Computed values

With a dielectric-dependent hybrid+SOC, we obtain for the junction between KNbO<sub>3</sub> and Ba<sub>0.5</sub>Pb<sub>0.5</sub>Hf<sub>0.25</sub>Ti<sub>0.75</sub>O<sub>3</sub> on a (001) KNbO<sub>3</sub> substrate a hole barrier from the first layer into the second of -0.635 eV, a computed first layer's gap of 2.889 eV and a computed second layer's gap of 2.752 eV. Calculations on the junction between K<sub>0.5</sub>Na<sub>0.5</sub>NbO<sub>3</sub> and Ba<sub>0.5</sub>Ca<sub>0.5</sub>TiO<sub>3</sub> on a (001) PbZr<sub>0.25</sub>Ti<sub>0.75</sub>O<sub>3</sub> substrate with a dielectric-dependent hybrid+SOC yield a hole barrier from the first layer into the second of -0.125 eV, a computed first layer's gap of 2.979 eV and a computed second layer's gap of 3.310 eV.